Q: What does DFT (r2SCAN) give for the Cu 2p core level of orthorhombic AgCu2PS4 (space group Pmn21) (reference: copper, in space group 225)?
A: The binding energy from the valence band top is 932.46 eV, the binding energy shift is -0.24 eV, the initial state part of the shift is -1.21 eV and the screening part of the shift is 0.97 eV.

Q: What does r2SCAN+U give for triclinic LiFe(PO4)(OH) (space group P-1) (at 300 K)?
A: The lattice thermal conductivity within one 100 nm grain (a) is 4.2 W/(m K), the lattice thermal conductivity within one 100 nm grain (b) is 4.8 W/(m K) and the lattice thermal conductivity within one 100 nm grain (c) is 4.1 W/(m K).

Q: What does HSE06+SOC give for orthorhombic Na2AuBi (space group Cmcm)?
A: The undoped Seebeck coefficient (300 K) is 26 μV/K, the undoped Seebeck coefficient (600 K) is -22 μV/K and the undoped Seebeck coefficient (900 K) is -37 μV/K.

Q: What does r2SCAN and r2SCAN+rVV10 give for monoclinic C7H7MgNO6 (space group C2/c)?
A: The static dielectric constant is 4.5.

Q: What does r2SCAN+rVV10 give for monoclinic Au2InTe3 (space group Cc) (remark: without LO-TO splitting)?
A: The highest zone-center phonon frequency is 171 cm-1.

Task: estimate the PBEsol+U result for rhombohedral Sr3CaRhO6 (space group R-3c).
Answer: highest polar longitudinal frequency 581 cm-1

Q: What does DFT (r2SCAN) give for trigonal CdZnSeS (space group P3m1)?
A: The vibrational free energy (50 K) is 29 meV/atom, the vibrational free energy (100 K) is 24 meV/atom, the vibrational free energy (200 K) is 2 meV/atom, the vibrational free energy (298 K) is -30 meV/atom, the vibrational free energy (600 K) is -173 meV/atom and the vibrational free energy (1000 K) is -422 meV/atom.

Q: What does DFT (r2SCAN) give for tetragonal Ba2WMoO8 (space group I-4)?
A: The strongest Raman line is 326 cm-1, the strongest Raman line percent of area is 19, the strongest Raman line efficiency is 130 ×10⁻⁹ per cm per sr, the total Raman efficiency is 670 ×10⁻⁹ per cm per sr and the mean electronic permittivity is 3.32.

Q: What does r2SCAN+rVV10 give for rhombohedral AlSiSe (space group R-3m) (at 600 K)?
A: The median free path (heat carriers) is 48 nm, the median speed (heat carriers) is 2.9 km/s and the median lifetime (heat carriers) is 16 ps.

Task: estimate the DFT (r2SCAN) result for orthorhombic ZrO2 (space group Pca21).
Answer: thermal expansion at 300 K (a) 9.4 ppm/K, thermal expansion at 300 K (b) 6.3 ppm/K and thermal expansion at 300 K (c) 7.0 ppm/K
Measurements on ZrO2 (monoclinic, P21/c) find a linear thermal expansion coefficient of 7.56 10⁻⁶/K. Measurements on ZrO2 (tetragonal, P42/nmc) find a linear thermal expansion coefficient of 11.4 10⁻⁶/K (along c, yttria-stabilised).

Task: estimate the DFT (r2SCAN) result for tetragonal CeFeGe3 (space group I4mm).
Answer: highest phonon frequency 322 cm-1, mean phonon frequency 159 cm-1, Debye temperature of the mean phonon frequency 306 K, widest phonon gap 43 cm-1, zero point energy 29.6 meV/atom and isochoric specific heat at 298 K 0.284 J/(g K)

Q: What does DFT (r2SCAN) give for monoclinic BaSr3Zr4O12 (space group Pm)?
A: The refractive indices for light polarised (along b) is 2.072, the refractive indices for light polarised (at θ = 16° from z and φ = 0° from x) is 2.073 and the refractive indices for light polarised (at θ = 74° from z and φ = 180° from x) is 2.083.

Task: estimate the DFT (r2SCAN) result for orthorhombic TeO3 (space group Pnma).
Answer: isochoric specific heat at 298 K 0.405 J/(g K)

Task: estimate the r2SCAN+SOC result for BiSiTe3 (space group R-3) (remark: The undoped crystal's own electrons and holes change the coefficient by 10 μV/K or more up to 10¹⁹ per cm³ at 600 K and up to 10¹⁹ at 900 K, and the second set's often at heavier doping and lower temperature too. Those values, of which some even have their sign reversed, hang on the gap, and on giving electrons and holes the same relaxation time. r2SCAN usually makes a gap too narrow. HSE06 gives these bands a gap of 0.39 eV).
Answer: undoped carriers of each sign (300 K) 9.4e+15 per cm³, undoped carriers of each sign (600 K) 7.5e+17 per cm³ and undoped carriers of each sign (900 K) 5.4e+18 per cm³

Task: estimate the DFT (r2SCAN) result for orthorhombic Nd2SnS5 (space group Pbam).
Answer: rms displacement along one axis at 298 K (Nd) 0.090 Å, rms displacement along one axis at 298 K (Sn) 0.087 Å and rms displacement along one axis at 298 K (S) 0.092 Å

Q: What does r2SCAN+rVV10 give for tetragonal Rb2PdI2Br4 (space group I4/mmm)?
A: The mean on site force constant (Rb) is 14 N/m, the mean on site force constant (Pd) is 207 N/m, the mean on site force constant (I) is 44 N/m and the mean on site force constant (Br) is 70 N/m.

Task: estimate the r2SCAN+rVV10 and r2SCAN result for monoclinic InAl2As3 (space group Cc).
Answer: hole Frohlich coupling 0.322, hole polaron binding 12 meV and mean longitudinal polar phonon 37 meV

Q: What does r2SCAN+U give for Na3Li3Fe2F12 (space group Ia-3d)?
A: The vibrational free energy (50 K) is 54 meV/atom, the vibrational free energy (100 K) is 52 meV/atom, the vibrational free energy (200 K) is 41 meV/atom, the vibrational free energy (298 K) is 21 meV/atom, the vibrational free energy (600 K) is -78 meV/atom and the vibrational free energy (1000 K) is -267 meV/atom.

Q: What does r2SCAN+rVV10 and HSE06 give for hexagonal NpCl3 (space group P63/m)?
A: The static dielectric constant is 9.3.

Task: estimate the r2SCAN+U result for orthorhombic Ba4NiSbO8 (space group Cmmm).
Answer: formation energy -2.45 eV/atom

Task: estimate the DFT (r2SCAN) result for monoclinic RbCrO3Cl (space group P21/c).
Answer: electron Frohlich coupling 15.6, hole Frohlich coupling 18.0 and mean longitudinal polar phonon 20 meV

Task: estimate the r2SCAN+rVV10 result for trigonal KHgRhCl6 (space group P-31c) (remark: has imaginary modes; without LO-TO splitting).
Answer: highest zone-center phonon frequency 333 cm-1

Q: What does DFT (r2SCAN) give for InAlN2 (space group Pna21)?
A: The mean linear thermal expansion (100 K) is 0.6 ppm/K, the mean linear thermal expansion (200 K) is 2.2 ppm/K, the mean linear thermal expansion (300 K) is 3.6 ppm/K, the mean linear thermal expansion (400 K) is 4.5 ppm/K, the mean linear thermal expansion (500 K) is 5.0 ppm/K and the mean linear thermal expansion (700 K) is 5.5 ppm/K.

Task: estimate the r2SCAN+SOC result for holes in rhombohedral GaAlSb2 (space group R3m) (remark: The undoped crystal's own electrons and holes change the coefficient by 10 μV/K or more up to 10¹⁸ per cm³ at 600 K and up to 10¹⁹ at 900 K, and the second set's often at heavier doping and lower temperature too. Those values hang on the gap, and on giving electrons and holes the same relaxation time. r2SCAN usually makes a gap too narrow. HSE06 gives these bands a gap of 0.81 eV).
Answer: Seebeck coefficient at 900 K (doping 1e+18 per cm³) 87 μV/K, Seebeck coefficient at 900 K (doping 1e+19 per cm³) 362 μV/K, Seebeck coefficient at 900 K (doping 1e+20 per cm³) 196 μV/K and Seebeck coefficient at 900 K (doping 1e+21 per cm³) 78 μV/K